{"formula": "Mo3NbS8", "sg": "R3m", "xc": "r2SCAN+D3(BJ)", "remark": "doubtful: the cell and its end members may not have kept one structure", "ΔE_mix vs. R3m MoS2 and R3m NbS2 [meV/atom]": -0.342}
{"formula": "Nb3MoS8", "sg": "R3m", "xc": "DFT-r2SCAN", "remark": "doubtful: it includes the strain energy of another functional's geometry", "ΔE_mix vs. R3m MoS2 and R3m NbS2 [meV/atom]": 6.283}